HSEsol gives AgSn2 (space group Fm-3m) (+1.6% biaxial strain in the (111) plane, other dimensions held) an energy difference ΔE with respect to the unstrained lattice of 5.022 meV atom⁻¹ and a direction-averaged in-plane stress σ_ip (positive for tension) of 2.013 GPa. PBEsol predicts that LaAlSeS (space group Pm) (+1.6% biaxial strain in the (001) plane, other dimensions held) has an energy difference ΔE with respect to the unstrained lattice of 5.581 meV atom⁻¹ and a direction-averaged in-plane stress σ_ip (positive for tension) of 2.360 GPa. PBEsol predicts that AgSeO3 (space group P21/m) (+3% biaxial strain in the (001) plane) has an energy difference ΔE with respect to the unstrained lattice of 8.269 meV atom⁻¹ and a direction-averaged in-plane stress σ_ip (positive for tension) of 3.425 GPa. r²SCAN+D3(BJ) predicts that HfZrTiS6 (space group P3m1) (+1.5% uniaxial strain along [11-20]) has an energy difference ΔE with respect to the unstrained lattice of 2.050 meV atom⁻¹ and a uniaxial stress σ (positive in tension) of 2.024 GPa. r²SCAN+D3(BJ) predicts that AgCuIn₂Te₄ (space group I4̄2m) (ε_biax = +2% in the (001) plane) has an energy difference ΔE with respect to the unstrained lattice of 3.767 meV atom⁻¹ and a direction-averaged in-plane stress σ_ip (positive for tension) of 0.938 GPa. r²SCAN+rVV10 gives SnB₂TiO₆ (space group R3̄) (ε_biax = -1.6% in the (112̄0) plane) an energy difference ΔE with respect to the unstrained lattice of 4.270 meV atom⁻¹ and a direction-averaged in-plane stress σ_ip (positive for tension) of -3.964 GPa. r²SCAN predicts that Mg₂Zn₃Te₅ (space group I4̄m2) (uniaxially strained by +1.5% along [110], zero transverse strain) has an energy difference ΔE with respect to the unstrained lattice of 1.283 meV atom⁻¹ and a uniaxial stress σ (positive in tension) of 0.886 GPa. PBEsol gives Ga₄AlBN₆ (space group R3) ([0001] axis strained uniaxially by +2%) an energy difference ΔE with respect to the unstrained lattice of 4.592 meV atom⁻¹ and a uniaxial stress σ (positive in tension) of 7.250 GPa. PBEsol predicts that orthorhombic vanadium pentoxide (space group Pmmn) (ε_biax = -1% in the (001) plane) has an energy difference ΔE with respect to the unstrained lattice of 1.986 meV atom⁻¹ and a direction-averaged in-plane stress σ_ip (positive for tension) of -2.482 GPa. WC gives Pb₂CdSn₂S₅ (space group R3̄m) ((0001)-plane biaxial strain: +1.5%, cell clamped out of plane) an energy difference ΔE with respect to the unstrained lattice of 5.004 meV atom⁻¹ and a direction-averaged in-plane stress σ_ip (positive for tension) of 2.099 GPa. r²SCAN predicts that Rb₂CaThO₄ (space group P2/m) (ε_biax = +1.2% in the (010) plane) has an energy difference ΔE with respect to the unstrained lattice of 2.309 meV atom⁻¹ and a direction-averaged in-plane stress σ_ip (positive for tension) of 1.639 GPa. r²SCAN predicts that magnesium sulfide (space group P4₂/mnm) (ε_biax = +1% in the (110) plane) has an energy difference ΔE with respect to the unstrained lattice of 1.405 meV atom⁻¹ and a direction-averaged in-plane stress σ_ip (positive for tension) of 0.982 GPa. MS-PBEl predicts that Ba₄SrTe₅ (space group R3̄m) ([0001] axis strained uniaxially by +3.6%) has an energy difference ΔE with respect to the unstrained lattice of 5.782 meV atom⁻¹ and a uniaxial stress σ (positive in tension) of 1.243 GPa. PET-OMAD-S (machine-learned potential) predicts that perovskite potassium zinc fluoride ((001)-plane biaxial strain: +3%, cell clamped out of plane) has an energy difference ΔE with respect to the unstrained lattice of 12.39 meV atom⁻¹ and a direction-averaged in-plane stress σ_ip (positive for tension) of 4.570 GPa. PBEsol gives B3N2P (space group I-4m2) (-0.8% uniaxial strain along [110]) an energy difference ΔE with respect to the unstrained lattice of 0.767 meV atom⁻¹ and a uniaxial stress σ (positive in tension) of -3.925 GPa. SevenNet-0 (machine-learned potential) gives chalcopyrite-type zinc germanium phosphide (ε_biax = +1% in the (110) plane) an energy difference ΔE with respect to the unstrained lattice of 1.337 meV atom⁻¹ and a direction-averaged in-plane stress σ_ip (positive for tension) of 1.036 GPa. GFN1-xTB (tight binding) gives SiGe (space group Pmma) (ε_biax = +1.5% in the (010) plane) an energy difference ΔE with respect to the unstrained lattice of 4.550 meV atom⁻¹ and a direction-averaged in-plane stress σ_ip (positive for tension) of 2.088 GPa. r²SCAN+D3(BJ) gives Al₂B₃N₅ (space group R3m) (ε_biax = -0.75% in the (0001) plane) an energy difference ΔE with respect to the unstrained lattice of 1.867 meV atom⁻¹ and a direction-averaged in-plane stress σ_ip (positive for tension) of -5.318 GPa. PBEsol predicts that wurtzite cadmium sulfide (space group P6₃mc) (uniaxially strained by +2% along [0001], zero transverse strain) has an energy difference ΔE with respect to the unstrained lattice of 2.894 meV atom⁻¹ and a uniaxial stress σ (positive in tension) of 1.870 GPa. optB88-vdW gives Ba2GaNbO6 (space group Fm-3m) (+1.5% biaxial strain in the (111) plane) an energy difference ΔE with respect to the unstrained lattice of 6.250 meV atom⁻¹ and a direction-averaged in-plane stress σ_ip (positive for tension) of 4.802 GPa. SCAN+rVV10 predicts that cuprite (cuprous oxide) ((111)-plane biaxial strain: +3%, cell clamped out of plane) has an energy difference ΔE with respect to the unstrained lattice of 17.08 meV atom⁻¹ and a direction-averaged in-plane stress σ_ip (positive for tension) of 7.366 GPa. revTPSS predicts that RbKCaH4 (space group I4mm) (+3.6% shear strain between [001] and [100]) has an energy difference ΔE with respect to the unstrained lattice of 0.939 meV atom⁻¹ and a τ_shear of 0.440 GPa. PBEsol gives Sn6Si3Ge (space group R3m) (+1% uniaxial strain along [11-20], other dimensions held) an energy difference ΔE with respect to the unstrained lattice of 0.899 meV atom⁻¹ and a uniaxial stress σ (positive in tension) of 0.991 GPa. PET-OMat-S (machine-learned potential) gives HfO2 (space group P42/nmc) (+1% uniaxial strain along [110]) an energy difference ΔE with respect to the unstrained lattice of 1.462 meV atom⁻¹ and a uniaxial stress σ (positive in tension) of 4.185 GPa.